DFT results

Crystal  Case  Functional  Result
h-BN-like bulk Al0.75Sc0.25N (layers kept flat) with 18.8% of the cations replaced by Mg and 6.25% of the N atoms removed for charge compensation  stress-free, one quasi-random Al27Sc12Mg9N45 cell  r²SCAN+rVV10  effective coordination number of N 4.4; mean bond length at N sites 2.004 Å
Zn and Ti co-doped wurtzite AlN (8.33% and 8.33% of cation sites, respectively)  (0001) film at -3% biaxial strain, one quasi-random Al40Zn4Ti4N48 cell  r²SCAN+rVV10  effective coordination number of N 3.9; mean bond length at N sites 1.873 Å
layered hexagonal (held flat) Al0.67Sc0.33N with La on 12.5% of the cation sites  stress-free, one quasi-random Al26Sc16La6N48 cell  r²SCAN+rVV10  effective coordination number of N 4.1; mean bond length at N sites 2.043 Å
Mg-Ta codoped zincblende GaN with 25% and 12.5% of the cations replaced, respectively  stress-free, one quasi-random Ga30Mg12Ta6N48 cell  r²SCAN+rVV10  effective coordination number of N 3.8; mean bond length at N sites 1.973 Å
zb-Al0.67Sc0.33N supercell with Zn substituted at 18.8% of the cation positions and 6.25% of the N positions emptied to compensate  stress-free, one quasi-random Al23Sc16Zn9N45 cell  r²SCAN+rVV10  effective coordination number of N 3.7; mean bond length at N sites 1.954 Å
rock salt-type GaN:Ca,Hf (4.17% Ca, 4.17% Hf, relative to all cations)  stress-free, one quasi-random Ga44Ca2Hf2N48 cell  r²SCAN+rVV10  effective coordination number of N 5.8; mean bond length at N sites 2.120 Å
h-BN-like Al0.83Sc0.17N with 50% Ga substitution on the cation sublattice, layers constrained to be planar  stress-free, one quasi-random Ga24Al16Sc8N48 cell  r²SCAN+rVV10  effective coordination number of N 4.2; mean bond length at N sites 1.991 Å
rock salt GaN with Mg on 4.17% of the cation sites and Hf on 4.17% of the cation sites  stress-free, one quasi-random Ga44Mg2Hf2N48 cell  r²SCAN+rVV10  effective coordination number of N 5.9; mean bond length at N sites 2.114 Å
Mg-Hf codoped zincblende AlN with 25% and 25% of the cations replaced, respectively  stress-free, one quasi-random Al24Mg12Hf12N48 cell  r²SCAN+rVV10  effective coordination number of N 3.8; mean bond length at N sites 1.972 Å
zinc blende AlN with Mg on 16.7% of the cation sites and Ta on 8.33% of the cation sites  stress-free, one quasi-random Al36Mg8Ta4N48 cell  r²SCAN+rVV10  effective coordination number of N 3.8; mean bond length at N sites 1.917 Å
Mg and Ta co-doped wurtzite GaN (16.7% and 8.33% of cation sites, respectively)  stress-free, one quasi-random Ga36Mg8Ta4N48 cell  r²SCAN+rVV10  effective coordination number of N 3.9; mean bond length at N sites 1.964 Å
Ca and Ti co-doped wurtzite AlN (16.7% and 16.7% of cation sites, respectively)  (0001) film at -2% biaxial strain, one quasi-random Al32Ca8Ti8N48 cell  r²SCAN+rVV10  effective coordination number of N 3.5; mean bond length at N sites 1.903 Å
Ca and Nb co-doped wurtzite GaN (4.17% and 2.08% of cation sites, respectively)  stress-free, one quasi-random Ga45Ca2NbN48 cell  r²SCAN+rVV10  effective coordination number of N 3.9; mean bond length at N sites 1.951 Å
h-BN-like Al0.67Sc0.33N with 8.33% Ga substitution on the cation sublattice, layers constrained to be planar  stress-free, one quasi-random Al28Sc16Ga4N48 cell  r²SCAN+rVV10  effective coordination number of N 4.5; mean bond length at N sites 2.017 Å
Mg and Ti co-doped wurtzite GaN (16.7% and 16.7% of cation sites, respectively)  stress-free, one quasi-random Ga32Mg8Ti8N48 cell  r²SCAN+rVV10  effective coordination number of N 3.9; mean bond length at N sites 1.957 Å
layered hexagonal (held flat) Al0.67Sc0.33N with La on 16.7% of the cation sites  clamped to the wurtzite phase's (0001) plane at +1% biaxial strain, one quasi-random Al24Sc16La8N48 cell  r²SCAN+rVV10  effective coordination number of N 3.3; mean bond length at N sites 1.972 Å
Zn and Hf co-doped wurtzite AlN (8.33% and 8.33% of cation sites, respectively)  stress-free, one quasi-random Al40Zn4Hf4N48 cell  r²SCAN+rVV10  effective coordination number of N 3.9; mean bond length at N sites 1.911 Å
tetragonal (P42/nmc) HfO2 with Nb on 3.12% of the cation sites and N on 1.56% of the anion sites  stress-free, one quasi-random Hf31NbO63N cell  r²SCAN+rVV10  effective coordination number of N 2.6; mean bond length at N sites 2.013 Å
h-BN-like Al0.75Sc0.25N with 16.7% Y substitution on the cation sublattice, layers constrained to be planar  stress-free, one quasi-random Al28Sc12Y8N48 cell  r²SCAN+rVV10  effective coordination number of N 4.2; mean bond length at N sites 2.042 Å
zinc and niobium co-doped GaN, hexagonal BN-like polymorph with planarity enforced, 25% and 12.5% of cation sites respectively  stress-free, one quasi-random Ga30Zn12Nb6N48 cell  r²SCAN+rVV10  effective coordination number of N 3.7; mean bond length at N sites 1.975 Å
magnesium and tantalum co-doped AlN, hexagonal BN-like polymorph with planarity enforced, 25% and 12.5% of cation sites respectively  clamped to the wurtzite phase's (0001) plane at -1% biaxial strain, one quasi-random Al30Mg12Ta6N48 cell  r²SCAN+rVV10  effective coordination number of N 3.6; mean bond length at N sites 1.869 Å
Zn and Si co-doped wurtzite GaN (8.33% and 8.33% of cation sites, respectively)  (0001) film at +2% biaxial strain, one quasi-random Ga40Zn4Si4N48 cell  r²SCAN+rVV10  effective coordination number of N 3.8; mean bond length at N sites 1.941 Å
strontium and zirconium co-doped GaN, hexagonal BN-like polymorph with planarity enforced, 8.33% and 8.33% of cation sites respectively  stress-free, one quasi-random Ga40Sr4Zr4N48 cell  r²SCAN+rVV10  effective coordination number of N 3.4; mean bond length at N sites 1.980 Å
zinc blende Ga0.75Sc0.25N with B on 8.33% of the cation sites  stress-free, one quasi-random Ga32Sc12B4N48 cell  r²SCAN+rVV10  effective coordination number of N 3.3; mean bond length at N sites 1.875 Å
layered hexagonal (held flat) Al0.75Sc0.25N with Si on 12.5% of the cation sites and compensating vacancies on 4.17% of the cation sites  stress-free, one quasi-random Al28Sc12Si6N48 cell  r²SCAN+rVV10  effective coordination number of N 4.0; mean bond length at N sites 1.947 Å
B1-phase Al0.83Sc0.17N with Y occupying 8.33% of cation sites  stress-free, one quasi-random Al36Sc8Y4N48 cell  r²SCAN+rVV10  effective coordination number of N 5.7; mean bond length at N sites 2.088 Å
B and Gd co-doped wurtzite AlN (4.17% and 4.17% of cation sites, respectively)  stress-free, one quasi-random Al44B2Gd2N48 cell  r²SCAN+rVV10  effective coordination number of N 3.8; mean bond length at N sites 1.878 Å
layered hexagonal (held flat) Al0.67Sc0.33N with Mg on 6.25% of the cation sites and compensating vacancies on 2.08% of the N sites  stress-free, one quasi-random Al29Sc16Mg3N47 cell  r²SCAN+rVV10  effective coordination number of N 4.6; mean bond length at N sites 2.020 Å
Zn and Si co-doped wurtzite AlN (16.7% and 16.7% of cation sites, respectively)  (0001) film at -3% biaxial strain, one quasi-random Al32Zn8Si8N48 cell  r²SCAN+rVV10  effective coordination number of N 3.7; mean bond length at N sites 1.841 Å
Mg-Hf codoped zincblende GaN with 25% and 25% of the cations replaced, respectively  stress-free, one quasi-random Ga24Mg12Hf12N48 cell  r²SCAN+rVV10  effective coordination number of N 3.9; mean bond length at N sites 2.008 Å
Be and Zr co-doped wurtzite AlN (16.7% and 16.7% of cation sites, respectively)  stress-free, one quasi-random Al32Be8Zr8N48 cell  r²SCAN+rVV10  effective coordination number of N 3.8; mean bond length at N sites 1.903 Å
polar orthorhombic (Pca21) Hf0.5Zr0.5O2 with N on 1.56% of the anion sites and F on 1.56% of the anion sites  stress-free, one quasi-random Hf16Zr16O62NF cell  r²SCAN+rVV10  effective coordination number of N 3.9; mean bond length at N sites 2.113 Å; effective coordination number of F 3.0; mean bond length at F sites 2.252 Å